DFT results

At the r²SCAN+D3(BJ)-ATM level, MgZn3W4O16 (P2) (remark: doubtful) shows a hole effective mass (harmonic mean over directions) of 2.668 m₀.